Calculations on GaBe₂BaP₃ in P4₂/mmc, #131 with DFT-r2SCAN yield a ρ_calc of 3.99 g/cm3, a decomposition energy ΔE_d (compound minus competing phases) of 98 meV atom⁻¹ and a cohesive energy per atom of 3.90 eV atom⁻¹.
With r2SCAN+U, we obtain for WHg₂O₄ in Pc, #7 a ρ_calc of 9.71 g/cm3 and a decomposition energy ΔE_d (compound minus competing phases) of 23 meV atom⁻¹.
With DFT-PBE, we obtain for Sn₃InMgCs₃ in Pmn2₁, #31 a ρ_calc of 3.92 g/cm3, a decomposition energy ΔE_d (compound minus competing phases) of 21 meV atom⁻¹ and a cohesive energy per atom of 2.19 eV atom⁻¹.
With DFT-r2SCAN, we obtain for Fe₄MnHf in F-43m, #216 a ρ_calc of 9.45 g/cm3, a cohesive energy per atom of 4.84 eV atom⁻¹ and a total DOS at the Fermi energy of 0.611 per eV per atom.
With DFT-r2SCAN, we obtain for CaNaCsSiO₄ in I-4, #82 a ρ_calc of 3.69 g/cm3 and a cohesive energy per atom of 5.12 eV atom⁻¹.
Calculations on ZrNiSi in P-62m with DFT-PBE yield a ρ_calc of 6.53 g/cm3, a decomposition energy ΔE_d (compound minus competing phases) of 72 meV atom⁻¹, a cohesive energy per atom of 6.02 eV atom⁻¹ and a total DOS at the Fermi energy of 0.55 per eV per atom.
With DFT-PBE, we obtain for CrN in P63/mmc (no spin) a ρ_calc of 6.76 g/cm3, a cohesive energy per atom of 5.01 eV atom⁻¹ and a total DOS at the Fermi energy of 1.12 per eV per atom. In the lab, CrN (NaCl type, Fm-3m) shows a density of 6.1 g/cm³ (X-ray density, X-ray powder diffraction) and a cohesive energy of 5.14 eV per atom.
With DFT-r2SCAN, we obtain for FeScSi in Pnma, #62 a ρ_calc of 4.64 g/cm3, a decomposition energy ΔE_d (compound minus competing phases) of -7 meV atom⁻¹, a cohesive energy per atom of 5.06 eV atom⁻¹ and a total DOS at the Fermi energy of 0.40 per eV per atom.
Calculations on LaFeGe3 in I4mm with DFT-r2SCAN yield a ρ_calc of 7.13 g/cm3, a decomposition energy ΔE_d (compound minus competing phases) of 30 meV atom⁻¹, a cohesive energy per atom of 4.49 eV atom⁻¹ and a total DOS at the Fermi energy of 0.32 per eV per atom.
Calculations on SrBa₂I₆ in P-6, #174 with r2SCAN+rVV10 yield a ρ_calc of 5.14 g/cm3, a decomposition energy ΔE_d (compound minus competing phases) of 19 meV atom⁻¹ and a cohesive energy per atom of 3.71 eV atom⁻¹.
Calculations on InCa₄Br₂Cl in Cmmm, #65 with r2SCAN+rVV10 yield a ρ_calc of 3.37 g/cm3, a cohesive energy per atom of 3.34 eV atom⁻¹ and a total DOS at the Fermi energy of 0.437 per eV per atom.
Calculations on HAsO₃ in Cc, #9 with r2SCAN+rVV10 yield a ρ_calc of 4.41 g/cm3, a decomposition energy ΔE_d (compound minus competing phases) of 21 meV atom⁻¹ and a cohesive energy per atom of 3.99 eV atom⁻¹.